Relaxed structures from a DFT study of Hg on Si's site in Si3N4 (P63/m)

They can include metastable forms, forms that only their symmetry keeps from distorting, and reference structures, such as a clean host or a free molecule. Many lattices were held, and may come from another functional. Learned potentials proposed many of the starting structures, and made any amorphous part.

A supercell with the defect (1 Hg, 96 N and 71 Si atoms, charge +1, net moment 3 μB), relaxed in HSE06:
168
Lattice="0 -13.173 0 11.4082 -6.5865 0 -3.8027 6.5865 11.6245" pbc="T T T"
N 5.224 -12.968 0.74
N 1.383 -11.203 0.719
Si -0.203 -10.495 0.72
N -0.007 -8.765 0.655
N 4.837 -8.786 0.722
N 7.592 -8.754 0.722
Si 1.596 -8.089 0.716
Si 9.195 -8.113 0.737
Si 6.212 -7.737 0.701
N 1.417 -6.37 0.722
N 9.022 -6.387 0.736
N 5.169 -4.621 0.714
Si 3.587 -3.916 0.725
N 1.021 -2.159 0.739
N 3.807 -2.206 0.748
Si 2.435 -1.164 0.749
N 8.622 -15.385 0.759
Si 5.388 -14.69 0.754
Si 9.992 -14.304 0.802
N 8.993 -11.053 0.795
Si 7.383 -10.464 0.751
N 6.181 -6.785 2.135
N 10.392 -17.577 2.17
Si 7.813 -15.856 2.215
N 6.23 -15.147 2.199
N 2.398 -13.377 2.189
Si 5.185 -12.016 2.189
Si 2.208 -11.655 2.181
Si 9.809 -11.64 2.206
N 3.797 -10.984 2.175
N 6.579 -10.987 2.196
Si 4.005 -9.273 2.16
N 2.42 -8.559 2.164
N 10.038 -8.543 2.189
Si 1.376 -5.428 2.179
Si 8.988 -5.431 2.18
Si 6.007 -5.062 2.164
N -0.001 -4.39 2.186
N 2.778 -4.407 2.175
N 7.601 -4.398 2.195
Si 0.209 -2.673 2.182
N 9.973 -13.372 2.259
Si 5.393 -14.692 3.645
N 5.222 -12.964 3.642
N 1.371 -11.2 3.629
Si -0.214 -10.497 3.628
Si 7.396 -10.495 3.644
N -0.006 -8.781 3.619
N 4.817 -8.77 3.602
N 7.603 -8.777 3.639
Si 1.585 -8.105 3.616
Si 9.198 -8.1 3.633
Si 6.215 -7.748 3.557
N 1.411 -6.382 3.627
N 9.015 -6.376 3.634
N 5.17 -4.606 3.611
Si 3.585 -3.904 3.623
N 1.018 -2.174 3.632
N 3.8 -2.19 3.643
Si 2.419 -1.153 3.636
N 8.625 -15.362 3.663
Si 10.018 -14.328 3.675
N 8.977 -11.193 3.664
Si 4.004 -9.263 5.047
N 6.179 -6.793 4.978
Si 5.189 -12.015 5.089
Si 2.211 -11.652 5.076
N 3.804 -10.977 5.077
N 6.589 -10.98 5.106
N 2.424 -8.559 5.066
N -1.402 -6.789 5.116
Si 1.377 -5.432 5.077
Si 8.981 -5.425 5.081
Si -1.591 -5.067 5.1
Si 6.008 -5.064 5.051
N -0.003 -4.392 5.088
N 2.775 -4.407 5.075
N 7.597 -4.394 5.102
Si 0.213 -2.68 5.077
Si 7.813 -2.676 5.106
N -1.374 -1.962 5.089
N 6.229 -1.975 5.096
N 2.39 -0.2 5.083
N -1.023 2.175 5.082
Si 6.214 -7.752 6.395
N 8.629 -15.331 6.547
N 5.225 -12.973 6.536
N 1.372 -11.211 6.529
Si -0.206 -10.503 6.528
N 0.006 -8.793 6.521
N 4.813 -8.763 6.513
Si 1.584 -8.102 6.514
Si 9.22 -8.088 6.539
Si -1.363 -7.749 6.546
N 1.42 -6.382 6.53
N 9.001 -6.369 6.544
N 5.167 -4.539 6.496
Si 3.558 -3.882 6.523
N 1.042 -2.199 6.521
N 3.799 -2.178 6.543
Si 5.395 -1.523 6.541
Si 2.418 -1.15 6.526
N 8.993 -11.199 6.563
Si 7.408 -10.506 6.556
N 7.609 -8.764 6.605
N 6.158 -6.568 7.624
N 3.789 -11.026 7.936
Si 3.946 -9.321 7.922
Si 5.185 -12.04 7.986
N 6.598 -11.023 8
N 2.415 -8.553 7.968
N -1.356 -6.814 7.993
Si 1.402 -5.448 7.992
Si -1.555 -5.104 7.99
Si 6.038 -4.875 7.953
N 0.02 -4.408 7.99
N 2.796 -4.415 7.989
N 7.651 -4.336 8.009
Si 0.254 -2.703 7.974
Si 7.844 -2.621 8.009
N 6.229 -1.981 7.998
N -1.306 -1.938 7.966
N 2.37 -0.222 7.985
Si -2.405 1.177 7.99
Si 2.188 1.491 7.979
N -0.999 2.174 7.989
N 4.662 -9.053 9.449
N 7.853 -8.966 9.433
N 0.017 -8.791 9.447
Si 1.604 -8.118 9.448
Hg 6.231 -7.584 9.418
N 1.442 -6.392 9.448
N 5.206 -4.572 9.445
Si 3.597 -3.911 9.449
N 1.037 -2.209 9.435
N 3.804 -2.196 9.443
Si -2.057 -1.488 9.441
Si 2.42 -1.169 9.431
N -2.397 0.208 9.44
N 5.209 0.202 9.445
N 1.384 1.969 9.435
Si -0.201 2.674 9.445
Si 7.45 -10.662 9.45
Si -1.347 -7.737 9.46
N -2.395 -4.758 9.453
Si 5.392 -1.526 9.453
N -2.773 4.463 9.458
Si 5.185 -12.041 10.909
N 3.787 -11.03 10.945
N 6.598 -11.026 10.896
N 2.414 -8.557 10.924
N -1.356 -6.814 10.925
Si 1.409 -5.445 10.905
Si -1.556 -5.105 10.919
N 0.021 -4.409 10.897
N 2.805 -4.416 10.909
N 7.623 -4.341 10.891
Si 0.247 -2.704 10.897
Si 7.831 -2.635 10.905
N 6.233 -1.957 10.903
N -1.313 -1.944 10.911
N 2.363 -0.22 10.872
Si -2.435 1.176 10.904
Si 2.187 1.493 10.892
N -1.016 2.175 10.889
Si 3.95 -9.322 10.981
Si 6.009 -4.956 10.97
N 6.115 -6.602 11.207

A supercell with the defect (1 Hg, 96 N and 71 Si atoms, charge +1, net moment 1 μB), relaxed in HSE06:
168
Lattice="0 -13.173 0 11.4082 -6.5865 0 -3.8027 6.5865 11.6245" pbc="T T T"
N 8.615 -15.34 0.718
Si 5.416 -14.705 0.732
Si 10.003 -14.298 0.712
N 5.244 -12.974 0.716
N 9.026 -11.167 0.721
Si 7.446 -10.484 0.73
N 7.632 -8.771 0.728
N -0.032 -8.744 0.709
N 4.831 -8.694 0.75
Si 1.568 -8.108 0.736
Si 9.223 -8.088 0.731
Si 6.267 -7.721 0.744
N 1.413 -6.378 0.726
N 9.03 -6.365 0.734
N 5.177 -4.652 0.728
Si 3.606 -3.949 0.739
Si 11.1 -17.035 0.791
N 1.013 -2.188 0.751
N 3.842 -2.238 0.776
Si 2.445 -1.243 0.808
N 1.167 -11.183 1.033
N 3.785 -10.974 2.106
N 10.266 -17.498 2.241
Si 7.822 -15.853 2.178
N 6.24 -15.14 2.182
N 2.424 -13.399 2.209
N 9.992 -13.371 2.168
Si 5.183 -12.01 2.162
Si 9.834 -11.649 2.161
N 6.587 -10.987 2.152
Si 4.003 -9.247 2.178
N 2.423 -8.543 2.18
N 10.04 -8.548 2.19
N 6.223 -6.789 2.196
Si 1.386 -5.438 2.186
Si 8.949 -5.425 2.201
Si 6.003 -5.072 2.19
N 0.013 -4.394 2.195
N 2.788 -4.423 2.187
N 7.575 -4.388 2.175
Si 0.205 -2.679 2.204
Si 2.173 -11.672 2.252
N 8.618 -15.338 3.626
Si 5.394 -14.691 3.627
Si 10.029 -14.337 3.609
N 5.203 -12.961 3.612
N 8.979 -11.197 3.588
Si 7.392 -10.499 3.611
N 0.003 -8.786 3.628
N 4.819 -8.768 3.629
N 7.605 -8.787 3.635
Si 1.588 -8.108 3.636
Si 9.194 -8.105 3.638
Si 6.226 -7.746 3.639
N 1.405 -6.383 3.639
N 9.004 -6.384 3.644
N 5.166 -4.627 3.635
Si 3.59 -3.916 3.64
N 3.806 -2.203 3.647
N 1.357 -11.224 3.71
Si -0.226 -10.501 3.652
N 1.022 -2.179 3.651
Si 2.428 -1.162 3.664
Si -1.588 -5.075 5.013
Si 5.175 -12.02 5.069
Si 2.205 -11.662 5.129
N 3.795 -10.979 5.077
N 6.577 -11 5.056
Si 4.009 -9.263 5.082
N 2.43 -8.547 5.088
N -1.397 -6.796 5.054
N 6.194 -6.795 5.087
Si 1.379 -5.432 5.087
Si 8.981 -5.43 5.093
Si 6.012 -5.069 5.079
N -0.002 -4.392 5.098
N 2.779 -4.413 5.091
N 7.6 -4.391 5.078
Si 0.207 -2.673 5.097
Si 7.813 -2.674 5.071
N -1.377 -1.97 5.092
N 6.23 -1.965 5.078
N 2.402 -0.212 5.111
N -1.031 2.18 5.11
N 8.973 -11.216 6.431
N 8.623 -15.345 6.521
N 5.202 -12.972 6.522
Si -0.213 -10.498 6.548
Si 7.389 -10.501 6.498
N 0.001 -8.779 6.534
N 4.824 -8.768 6.532
N 7.601 -8.787 6.542
Si 1.592 -8.101 6.536
Si 9.189 -8.107 6.537
Si -1.383 -7.748 6.498
Si 6.22 -7.742 6.534
N 1.398 -6.371 6.55
N 9.011 -6.386 6.545
N 5.178 -4.61 6.528
Si 3.594 -3.913 6.534
N 3.803 -2.202 6.545
Si 5.392 -1.523 6.529
N 1.368 -11.205 6.57
N 1.015 -2.174 6.552
Si 2.43 -1.161 6.551
Si -1.587 -5.077 7.848
N 6.513 -10.966 7.942
Si 5.142 -12.032 7.972
N 3.786 -10.973 7.994
Si 4.017 -9.263 7.98
N 2.441 -8.547 7.982
N -1.412 -6.797 7.966
N 6.179 -6.779 7.977
Si 1.395 -5.425 7.999
Si 6.029 -5.054 7.966
N 2.789 -4.401 7.998
N 7.617 -4.389 7.969
Si 7.809 -2.676 7.966
Si 0.206 -2.647 8.001
N -1.392 -1.977 8.002
N 6.235 -1.96 7.98
N 2.427 -0.2 7.993
Si -2.417 1.158 7.989
Si 2.206 1.517 8.005
N -1.014 2.171 8
N -0.012 -4.379 8.059
N -2.636 -4.526 9.077
Si 7.239 -10.38 9.398
N 0.036 -8.818 9.391
N 4.83 -8.769 9.437
Si 1.612 -8.116 9.433
Si -1.362 -7.829 9.373
Si 6.192 -7.689 9.441
N 1.438 -6.383 9.444
N 5.224 -4.582 9.417
Si 3.644 -3.899 9.426
N 3.828 -2.187 9.445
N 1.026 -2.103 9.429
Si -2.222 -1.494 9.447
Si 5.418 -1.509 9.442
Si 2.468 -1.133 9.444
N -2.383 0.222 9.449
N 5.221 0.215 9.438
Si -0.196 2.64 9.448
N -2.793 4.404 9.42
N 7.58 -8.713 9.451
N 1.378 1.941 9.462
Si 5.185 -12.013 10.899
N 3.804 -10.976 10.896
N 6.562 -10.951 10.89
Si 4.018 -9.266 10.894
N 2.43 -8.561 10.891
N -1.228 -7.08 10.902
N 6.158 -6.757 10.89
Si 1.552 -5.465 10.896
Hg -1.726 -4.99 10.87
Si 6.028 -5.035 10.884
N 2.925 -4.453 10.889
N 7.623 -4.38 10.893
N 0.285 -4.27 10.893
Si 7.832 -2.669 10.9
Si 0.261 -2.527 10.904
N -1.377 -1.971 10.898
N 6.257 -1.946 10.898
N 2.432 -0.206 10.905
Si -2.416 1.163 10.905
Si 2.223 1.511 10.908
N -1.011 2.182 10.904
